Computed values

When ordered MnNi5Al0.5Ga1.5 (Amm2) is calculated with r²SCAN, the magnetization M is 0.6 μB/atom. When the (100) surface of SrCuCo2F8 (Cmmm) (10.2 Å film) is calculated with HSE06, the magnetization M is 0.6 μB/atom. When the (110) CoPtNi2 surface (P4mm) (film thickness 3.7 Å) is calculated with HSEsol, the magnetization M is 1.1 μB/atom. When the (0001) NpCl3 surface (P63/m) (film thickness 10.5 Å) is calculated with r²SCAN, the magnetization M is 1.0 μB/atom.